r2SCAN predicts that decohesion at a (100) layer of iridium atoms substituting for copper in copper (Fm-3m) (1 Ir per 4 primitive in-plane unit cells (planar density 3.92 × 10¹⁴ cm⁻²), electrically neutral cell, fracture plane between layers initially 1.79 Å apart) (remark: not checked against measurements) has a change in the rigid work of separation per Ir atom (from the pure crystal's) of 0.62 eV, a peak traction (in rigid separation) of 26.8 GPa and a relative change in the peak traction (from the pure crystal's) of 13.9 %.